Calculated properties

When rhombohedral SnBi$_2$HfO$_6$ in R3, rhombohedral is calculated with PBEsol, the Θ$_D$ (elastic) is 191.7 K.
When tetragonal VFeGa in I4mm, tetragonal is calculated with HSE06, the Θ$_D$ (elastic) is 441.3 K.
When Al5P3As2 in C2 is calculated with PET-MAD-S 1.6 (machine-learned potential), the Θ$_D$ (elastic) is 463.6 K.
We ran PBEsol on orthorhombic MgZn$_4$S$_3$Se$_2$ in Imm2, orthorhombic and found that its Θ$_D$ (elastic) is 305.9 K.
We ran PBEsol on rhombohedral BeCd$_3$S$_2$Se$_2$ in R3m, rhombohedral and found that its Θ$_D$ (elastic) is 226.0 K.
We ran r2SCAN on orthorhombic BaZn$_2$ in Imma, orthorhombic and found that its Θ$_D$ (elastic) is 133.3 K.
We ran PBEsol on orthorhombic BaCa$_3$O$_4$ in Cmmm, orthorhombic and found that its Θ$_D$ (elastic) is 492.3 K.
We ran HSE06 on monoclinic Hf$_2$TiO in Cc, monoclinic and found that its Θ$_D$ (elastic) is 356.9 K.
We ran r2SCAN on rhombohedral Lu$_2$C in R$\bar{3}$m, rhombohedral (cell parameters taken from Y$_2$C) and found that its Θ$_D$ (elastic) is 228.5 K.
When monoclinic SrLaFeSnO$_6$ in Pc, monoclinic is calculated with r2SCAN (remark: not the ground state), the Θ$_D$ (elastic) is 497.4 K.
We ran r2SCAN on tetragonal Ba$_4$AsTe$_2$I in I4/mmm, tetragonal and found that its Θ$_D$ (elastic) is 174.6 K.
We ran PET-OMat-S (machine-learned potential) on monoclinic FeNO$_4$ in C2, monoclinic and found that its Θ$_D$ (elastic) is 360.4 K.
We ran r2SCAN on monoclinic Sr$_2$Mg$_2$ZnCu$_3$Si$_4$ in Cm, monoclinic and found that its Θ$_D$ (elastic) is 417.3 K.
We ran HSE06 on orthorhombic Sc$_2$AsSe in Pmmn, orthorhombic and found that its Θ$_D$ (elastic) is 417.8 K.
When Cd3Hg2ZnS6 in P3m1 is calculated with PBEsol, the Θ$_D$ (elastic) is 205.4 K.
We ran PBEsol on Rb2GeSb2 in Ibam (on the lattice of Rb2SnSb2) and found that its Θ$_D$ (elastic) is 124.4 K.
We ran r2SCAN on γ-TiAl in P4/mmm, tetragonal and found that its Θ$_D$ (elastic) is 582.6 K.
When Cu5RuAl6 in Cmmm is calculated with r2SCAN, the Θ$_D$ (elastic) is 463.9 K.
When Li2YScS4 in P2/m (on the lattice of Li2YScSe4) is calculated with r2SCAN, the Θ$_D$ (elastic) is 319.9 K.
We ran HSE06 on Al2SSeTe in Cm and found that its Θ$_D$ (elastic) is 251.6 K.
We ran SevenNet-0 (machine-learned potential) on orthorhombic CrPd$_2$ in Fmmm, orthorhombic and found that its Θ$_D$ (elastic) is 316.1 K.
When orthorhombic Hf$_3$PO in Cmcm, orthorhombic (cell parameters taken from Hf$_3$PN) is calculated with r2SCAN, the Θ$_D$ (elastic) is 367.4 K.
We ran r2SCAN on tetragonal Pt$_2$Si in I4/mmm, tetragonal and found that its Θ$_D$ (elastic) is 291.3 K.
When Ti3Pt2NiGe3 in P3m1 is calculated with PBEsol, the Θ$_D$ (elastic) is 362.0 K.